DFT results

We ran r2SCAN+rVV10 on BiVSe4 [P3m1] and found that its net magnetic moment μ is 0.18 μB per atom.
When the titanium vanadium phosphide TiVP2 [Imm2, no. 44] is calculated with r2SCAN, the net magnetic moment μ is 0.20 μB per atom.
We ran r2SCAN on the rubidium magnesium vanadium fluoride RbMgVF6 [Imma, no. 74] and found that its net magnetic moment μ is 0.22 μB per atom.
When PdCoGaAl [P4mm] (at 6 GPa) is calculated with PBEsol, the net magnetic moment μ is 0.11 μB per atom.
We ran r2SCAN on a free-standing 2D crystal of vanadium sulfide VS2 (lattice fixed to that of VSe2) and found that its net magnetic moment μ is 0.33 μB per atom.
We ran PBE on Cr12AsP6 [P-6, no. 174] and found that its net magnetic moment μ is 0.00 μB per atom.
When a sheet of MnBr2 (+0.5% biaxial strain in its plane) is calculated with r2SCAN, the net magnetic moment μ is 1.67 μB per atom.
We ran PBEsol on a free-standing 2D crystal of vanadium zirconium titanium sulfide VZrTiS6 and found that its net magnetic moment μ is 0.12 μB per atom.
When intermetallic MnAuZn2 [P4/mmm, no. 123] is calculated with PBE, the net magnetic moment μ is 0.65 μB per atom.
We ran PBE on CoPtNi2 [P2/m] and found that its net magnetic moment μ is 0.85 μB per atom.
We ran PBEsol on intermetallic FeIn2 [Fmmm, no. 69] and found that its net magnetic moment μ is 0.00 μB per atom.
We ran PBEsol on intermetallic Mg3PdCo8 [P-4m2, no. 115] and found that its net magnetic moment μ is 1.00 μB per atom.
We ran PBEsol on intermetallic MnCoPdNi [Pmm2, no. 25] ((001) in-plane biaxial strain of +4.5%) and found that its net magnetic moment μ is 1.58 μB per atom.
We ran PBE on the scandium titanium iron germanide Sc2TiFe2Ge3 [Cmcm, no. 63] and found that its net magnetic moment μ is 0.00 μB per atom.
When intermetallic MnFeCo6 [P4/mmm, no. 123] is calculated with PBEsol (remark: doubtful), the net magnetic moment μ is 1.12 μB per atom.
When Pb2AsVO6 [Pmm2, no. 25] (lattice fixed to that of Pb2AsTaO6) is calculated with PBE, the net magnetic moment μ is 0.01 μB per atom.